compound, symmetry, system, theory, result
elpasolite Br6Cs2LaLi, No. 225, -, r²SCAN, magnetization M 0.00 μB/atom
F5LiNTc, No. 2, -, r²SCAN, magnetization M 0.00 μB/atom
Ba5Pb3 intermetallic, No. 140, -, r2SCAN+rVV10, formation enthalpy -0.73 eV/atom
V2OsIr2Zn intermetallic, No. 115, -, r²SCAN, bulk modulus 271 GPa
CrFeCoAl intermetallic, No. 216, -, r²SCAN, shear modulus of elasticity 108 GPa; modulus of elasticity 256 GPa
rubidium cobalt fluoride RbCo2F6, No. 129, -, r2SCAN+U, theoretical band gap E_g 1.13 eV
La2NiGeO6, R-3, -, r2SCAN+U, theoretical minimum vertical gap between the valence and conduction bands 3.81 eV
ruthenium beryllium silicide Ru3Be5Si, No. 38, non-spin-polarized, r²SCAN, formation enthalpy -0.13 eV/atom